DFT results

Crystal; Space group; Case; Functional; Mean distance to the nearest neighbour [Å]; Shortest distance from Sb to its first shell of neighbours [Å]; Longest distance from Sb to its first shell of neighbours [Å]
rhombohedral antimony(III) telluride; R-3m, rhombohedral; +1.5% [11-20] uniaxial strain, lateral dimensions fixed; PBE+D3(BJ); 3.036; 3.007; 3.166